C on Si's site with added H near the interface of nitrided SiO2 on 4H-SiC(11-20), interface 1, depth 6.8 Å on the 4H-SiC side by HSE06 hybrid DFT (remark: one site in one model; not checked against measurements) => H binding energy, interstitial reference 6.8 Å into the 4H-SiC (positive = bound), n-type limit with EF at the 4H-SiC CBM 0.83 eV